Simulation summary

r2SCAN run on Fe₂KS₃ (space group No. 63) finished: mean on site force constant (K) = 14 N/m, mean on site force constant (Fe) = 192 N/m, mean on site force constant (S) = 129 N/m
r2SCAN run on famatinite Cu₃S₄Sb (space group No. 121) finished: mean on site force constant (Cu) = 64 N/m, mean on site force constant (Sb) = 195 N/m, mean on site force constant (S) = 127 N/m
r2SCAN run on Sm3NiAlS7 (space group P63) finished: mean on site force constant (Sm) = 124 N/m, mean on site force constant (Ni) = 84 N/m, mean on site force constant (Al) = 221 N/m, mean on site force constant (S) = 123 N/m
r²SCAN+rVV10 run on Ba₃OSe₂ (space group No. 15) finished: mean on site force constant (Ba) = 78 N/m, mean on site force constant (O) = 96 N/m, mean on site force constant (Se) = 51 N/m
r2SCAN run on CuGeNO (space group No. 26) finished: mean on site force constant (Cu) = 165 N/m, mean on site force constant (Ge) = 502 N/m, mean on site force constant (O) = 284 N/m, mean on site force constant (N) = 362 N/m
r2SCAN run on Gd₂O₅Pd₂ (space group No. 84) finished: mean on site force constant (Gd) = 180 N/m, mean on site force constant (Pd) = 357 N/m, mean on site force constant (O) = 193 N/m
r²SCAN+rVV10 run on N₂O₄ (space group No. 14) finished: mean on site force constant (N) = 929 N/m, mean on site force constant (O) = 459 N/m
r2SCAN run on FeZrTe (space group F-43m) finished: mean on site force constant (Fe) = 177 N/m, mean on site force constant (Zr) = 197 N/m, mean on site force constant (Te) = 199 N/m
r²SCAN+U run on clinopyroxene Ge₂NaO₆V finished: mean on site force constant (Na) = 52 N/m, mean on site force constant (Ge) = 585 N/m, mean on site force constant (V) = 301 N/m, mean on site force constant (O) = 271 N/m
r²SCAN+U run on beta-CaCr₂O₄ finished: mean on site force constant (Ca) = 164 N/m, mean on site force constant (Cr) = 351 N/m, mean on site force constant (O) = 221 N/m
r²SCAN+rVV10 run on BeI₃Rb (space group No. 12) finished: mean on site force constant (Rb) = 16 N/m, mean on site force constant (Be) = 92 N/m, mean on site force constant (I) = 59 N/m
r2SCAN run on chalcopyrite P₂SiZn (space group No. 122) finished: mean on site force constant (Zn) = 119 N/m, mean on site force constant (Si) = 247 N/m, mean on site force constant (P) = 212 N/m
r2SCAN run on NZP-type CsO₁₂P₃Zr₂ finished: mean on site force constant (Cs) = 46 N/m, mean on site force constant (Zr) = 388 N/m, mean on site force constant (P) = 1006 N/m, mean on site force constant (O) = 344 N/m
r2SCAN run on LiCaAs (space group Pnma) finished: mean on site force constant (Li) = 48 N/m, mean on site force constant (Ca) = 75 N/m, mean on site force constant (As) = 88 N/m
r2SCAN run on N₃OZr₄ (space group No. 65) finished: mean on site force constant (Zr) = 214 N/m, mean on site force constant (O) = 112 N/m, mean on site force constant (N) = 196 N/m
r2SCAN run on YCu2O4 (space group C2/c) finished: mean on site force constant (Y) = 199 N/m, mean on site force constant (Cu) = 318 N/m, mean on site force constant (O) = 202 N/m
r²SCAN+U run on F₆Mn₄O (space group No. 137) finished: mean on site force constant (Mn) = 145 N/m, mean on site force constant (O) = 184 N/m, mean on site force constant (F) = 89 N/m
r2SCAN run on double perovskite Ca₂O₆ScTa finished: mean on site force constant (Ca) = 121 N/m, mean on site force constant (Sc) = 264 N/m, mean on site force constant (Ta) = 495 N/m, mean on site force constant (O) = 195 N/m
r2SCAN run on Zr3O3N2 (space group Cm) finished: mean on site force constant (Zr) = 340 N/m, mean on site force constant (O) = 195 N/m, mean on site force constant (N) = 256 N/m
r2SCAN run on K2SO3 (space group P-3m1) finished: mean on site force constant (K) = 42 N/m, mean on site force constant (S) = 742 N/m, mean on site force constant (O) = 267 N/m
r²SCAN+rVV10 run on AlBiS₃ (space group No. 14) finished: mean on site force constant (Bi) = 114 N/m, mean on site force constant (Al) = 159 N/m, mean on site force constant (S) = 128 N/m
r2SCAN run on O₁₂Rh₂S₃ (space group No. 148) finished: mean on site force constant (Rh) = 483 N/m, mean on site force constant (S) = 1146 N/m, mean on site force constant (O) = 378 N/m
r2SCAN run on Rb2Ti(IO3)6 (space group R-3) finished: mean on site force constant (Rb) = 37 N/m, mean on site force constant (Ti) = 311 N/m, mean on site force constant (I) = 583 N/m, mean on site force constant (O) = 211 N/m
r2SCAN run on CoHo₂In₈ (space group No. 123) finished: mean on site force constant (Ho) = 104 N/m, mean on site force constant (Co) = 103 N/m, mean on site force constant (In) = 82 N/m